transition-state theory on HSE06-D3(BJ)//r2SCAN+rVV10 with a CCSD(T) cluster correction predicts that the etch step (*O)3SiF + COF2(g) → (*O)2SiF2 + *OCOF (COF2 breaking the Si-O back bond) on amorphous SiO2 surface with 4.1 fluorine atoms per square nanometer (at the Si that starts bonded to F at 1.56, O at 1.61, O at 1.62 and O at 1.64 Å, whose 1.64 Å bond breaks, 1.45 nm² cell) (remark: r2SCAN+rVV10 missed its lab check on barriers; one patch of a glass that a learned potential made; one site of one small amorphous model; the surface is metastable, as it has a lower form) has a common logarithm of the rate in s⁻¹ per empty site for crossing the barrier from the gas at 1 Torr and 25 °C of -29.5, a common logarithm of the rate in s⁻¹ per empty site for crossing the barrier from the gas at 1 Torr and 250 °C of -16.6, a common logarithm of the rate in s⁻¹ per empty site for crossing the barrier from the gas at 1 Torr and 600 °C of -9.5, a log10(k/s⁻¹) for barrier crossing from the adsorbed state at 25 °C of -23.0, a log10(k/s⁻¹) for barrier crossing from the adsorbed state at 250 °C of -8.3 and a log10(k/s⁻¹) for barrier crossing from the adsorbed state at 600 °C of -0.4.